First-principles data

PBEsol (partly with r2SCAN force constants) + T-matrix and Boltzmann transport gives the magnesium interstitial in indium phosphide InP (q = +2, defect density 1×10²⁰ cm⁻³, without phonon-carrier scattering) (remark: the same calculation in r2SCAN missed its lab check on dopants that give free carriers; the defect's scattering is probably a little low) a κ_lat(200 K) of 37.6 W m⁻¹ K⁻¹, a κ_lat(400 K) of 19.8 W m⁻¹ K⁻¹ and a κ_lat(600 K) of 13.0 W m⁻¹ K⁻¹.